Simulation summary

## rocksalt MgO, Ti-vacancy pair (Ti_{Mg}–Va_{Mg}), charge +1, spin 1/2, about Cs symmetry, nucleus: O with 5 Mg at 2.12 to 2.23 Å, with the most spin
hybrid DFT (HSE06) results
remark: HSE06, which gave the structure, may spread the hole too far
¹⁷O A-tensor eigenvalue of smallest magnitude: 68.6 MHz
principal component of A(¹⁷O) with the second-largest magnitude: 68.7 MHz
largest-magnitude principal value of the ¹⁷O hyperfine tensor: -277 MHz
A_iso^core(¹⁷O): 96.8 MHz

## amorphous In-Ga oxide (In:Ga = 1:2), O atom (bonded to 3 In and 1 Ga; 3.06 Å from the defect) at interstitial H (charge -1; as H on metal; nearest metals Ga at 1.7 Å, In at 1.9 Å, Ga at 3.1 Å, Ga at 3.2 Å and In at 3.2 Å)
HSE06 on r²SCAN geometries results
remark: such values missed their lab check; a learned potential made the glass; usually not the lowest form at this charge; includes a lasting rearrangement of the glass
¹⁷O quadrupole coupling constant (C_Q): -1.08 MHz

## monoclinic HfO2, N-Li pair (N_{O}–Li_{i}), charge +1, spin 1/2, on the O site with 3 Hf at a mean 2.08 Å, about C1 symmetry, nucleus: N with 1 Li at 2.11 Å and 3 Hf at 2.14 to 2.22 Å, part of the defect and with the most spin
hybrid DFT (HSE06) results
remark: this charge is never the stable one
smallest-magnitude principal value of the ¹⁴N hyperfine tensor: -17.7 MHz
nitrogen-14 hyperfine interaction tensor eigenvalue with the middle absolute value: -18.2 MHz
A(¹⁴N) principal value (largest in magnitude): 92.3 MHz
core contribution to A_iso(¹⁴N): -36.6 MHz

## the gas-phase ligand exchange ZrH2Cl2 + BH3 → ZrH3Cl + BH2Cl
ωB97X-D3(BJ) results
new Zr–H bond length in the first product: 1.84 Å
MBO(Zr–H) for the new bond in the first product: 0.96
Hirshfeld partial charge on the Zr atom of the first product: 0.70 e

## reaction Ni(dmap)2* → Ni(CH3N(CH3)CH2C(CH3)O)(dmap)* + H* on Al-terminated Ni2Al3(10-11), dmap: 1-dimethylamino-2-propoxide
harmonic transition-state theory on RPBE//rev-vdW-DF2 results
remark: a bond is so stretched that an adsorbate may be little more than its pieces
base-10 logarithm of the per-site reverse rate constant in s⁻¹ at 300 °C and unit coverages: 5.0

## Mo–N bond breaking by HF2⁻(aq) in the MoO2(OH)-NHMoO2OH cluster model of an oxidized Mo nitride surface, with 3 extra explicit water molecules and 1 M etchant, route where the new group first attaches to the metal
LC-ωPBE-D3(BJ)/SMD//B3LYP-D4 results
remark: this method missed its lab check; includes the metal's uptake of water; the metal may hold too few waters; forms with a further bridge, which can be much lower, were left out
ΔGRC relative to isolated reactants (T = 25 °C): -36.7 kJ/mol
ΔG of TS1 for Mo-F bond formation at 25 °C with respect to the separate reactants: -11.9 kJ/mol
relative Gibbs energy ΔG of the intermediate (bond uncleaved, incoming non-water group bound to the metal, 25 °C, separated reactants as zero): -30.8 kJ/mol
ΔG‡(TS2) with respect to the separated reactants for Mo–N bond scission at 25 °C: -28.2 kJ/mol
ΔG(separated reactants → product complex) at 25 °C: -103.8 kJ/mol

## amorphous Ga-Zn oxide (Ga:Zn = 1:5), O atom (bonded to 4 Zn at 1.92 to 2.07 Å), defect-free, quenched sample 6
HSE06 on r²SCAN geometries results
remark: such values missed their lab check; a learned potential made the glass
¹⁷O quadrupole coupling constant (C_Q): 2.92 MHz

## bare W(110) slab, surface W atom (bonded to 10 W, and to C and Al of the adsorbate; 0.1 Å above the adsorbate-free surface's top heavy atom) beside the adsorbed product of the step AlMe* → Al* + Me* (earlier: AlMe3 monomer dissociates at its bond to Me, then the fragment gives Me to the face), areal coverage of 0.88 per square nanometer
r²SCAN ΔSCF on r²SCAN+rVV10 geometries results
remark: its lab check passed, but had no case like this; the product may have lower forms
W 4f7/2 core-level binding energy (CLBE, Fermi-level reference, aligned to one measured peak): 31.38 eV
W 4f7/2 core-level shift with respect to the substrate line: -0.01 eV
initial-state contribution to the W 4f7/2 core-level shift relative to the substrate peak: 0.16 eV
final-state (screening) contribution to the W 4f7/2 binding energy shift from the substrate line: -0.17 eV